Computed values

| compound | symmetry | case | method | remark | result |
|---|---|---|---|---|---|
| PdO2F5 | P1, No. 1 | +1.2% axial strain in the [001] direction | rev-vdW-DF2 | - | volume 12.6 Å³ per atom |
| LiFeBr2I2 | C2 | -1.5% biaxial strain in the (001) plane | HSE06 hybrid DFT | - | mean electron mass 7.55 electron masses |
| Ba2MgMnO6 | Fm-3m, No. 225 | - | HSE06 hybrid DFT | - | net moment 0.10 μB per atom |
| ordered WSe1.2Te0.8 | P-3m1, No. 164 | constrained to the Pt5Se6Te4 lattice | r2SCAN+rVV10 | - | bulk modulus 68 GPa |
| AgCl3 | R-3m, No. 166 | - | DFT (PBEsol) | - | volume 25.3 Å³ per atom |
| bismuth oxytelluride | I4/mmm, No. 139 | +0.8% (100) biaxial strain | HSE06 hybrid DFT | doubtful | theoretical smallest direct gap 1.605 eV |
| Ti3Ta7 | C2/m, No. 12 | - | r2SCAN meta-GGA | - | mean distance from the Ti site to its 8 nearest neighbours 2.856 Å |
| CdMn2SSe2 | Imm2, No. 44 | constrained to the CdZn2SSe2 lattice | DFT (PBEsol) | - | density of states within about 0.2 eV of the Fermi level 0.229 states/eV per atom; spin polarisation near the Fermi level -40.06 %; largest spin moment on one atom 4.229 μB |
| Co2Al2Sn | P-3m1, No. 164 | - | RPA@r2SCAN | - | energy of formation -0.24 eV per atom |
| Fe3CoPtNi7 | Pmmm, No. 47 | - | DFT (PBEsol) | - | density of states within about 0.4 eV of the Fermi level 0.850 states/eV per atom; spin polarisation near the Fermi level -55.32 %; shear modulus (Hill average) 113.1 GPa; Young's modulus (Hill average) 290.9 GPa; largest spin moment on one atom 2.891 μB; Poisson's ratio (Hill average) 0.286 |
| Ag3PO4 | P-43n | +0.8% uniaxial strain along [001] | TASK | - | theoretical smallest direct gap 1.440 eV |
| CrCo3 | Pm-3m, No. 221 | - | PET-OMat-S (machine-learned potential) | - | shear modulus (Hill average) 127.6 GPa; Young's modulus (Hill average) 285.0 GPa; elastic constant C11 223.4 GPa; elastic constant C12 74.35 GPa; elastic constant C44 182.8 GPa; Poisson's ratio (Hill average) 0.117 |
| Sr2Y2O2S3 | C2/m | - | MACE-MPA-0 (machine-learned potential) | without LO-TO splitting | top optical phonon 568 cm⁻¹ |
| Sc2CF2 | R-3m, No. 166 | - | B1WC | - | theoretical smallest direct gap 2.414 eV |
| RbK2Cu3P2 | R-3m, No. 166 | +0.75% axial strain in the [11-20] direction | DFT (PBEsol) | doubtful | mean electron mass 0.39 electron masses |
| Pb4HgO5 | I4/m, No. 87 | - | SevenNet-0 (machine-learned potential) | - | volume 18.1 Å³ per atom |